Ti2CrZn [P4/mmm] was studied in MACE-MPA-0 (machine-learned potential), where its enthalpy of formation equals -0.13 eV per atom.
Sn2AuNiPd4 [Pmmm] was studied in DFT (PBEsol), where its enthalpy of formation equals -0.39 eV per atom.
Within PET-MAD-S 1.6+D3(BJ) (machine-learned potential), Al2Zn2S2Se3 [P-3m1] is found to have an enthalpy of formation of -0.93 eV per atom.
Within BEEF-vdW, VSn4S10 [P-3m1] (remark: doubtful: it includes the strain energy of another functional's geometry) is found to have an enthalpy of formation of -0.47 eV per atom.
Within DFT (r2SCAN), lithium ruthenate [Immm] is found to have an enthalpy of formation of -1.76 eV per atom.
Sn2Cu2AgAu2 [C2/m] was studied in DFT (LDA), where its enthalpy of formation equals 0.00 eV per atom.
SrH2F4 [Fddd] was studied in PET-MAD-S 1.6 (machine-learned potential), where its enthalpy of formation equals -2.82 eV per atom.
Within r2SCAN+rVV10, Ni6Fe5Ge [C2/m] (remark: doubtful: it includes the strain energy of another functional's geometry) is found to have an enthalpy of formation of -0.12 eV per atom.
Within DFT (LDA), HCdOF [Pmn21] (remark: doubtful: it includes the strain energy of another functional's geometry) is found to have an enthalpy of formation of -1.75 eV per atom.
Within DFT (PBEsol), Au3AgIn3Sb2 [C2221] is found to have an enthalpy of formation of -0.11 eV per atom.
CrSi2-type tantalum digermanide was studied in hybrid DFT (HSE06), where its enthalpy of formation equals -0.28 eV per atom.
SbTeSe4 [C2] was studied in HSE06+D3(BJ) (remark: doubtful: it includes the strain energy of another functional's geometry), where its enthalpy of formation equals -0.04 eV per atom.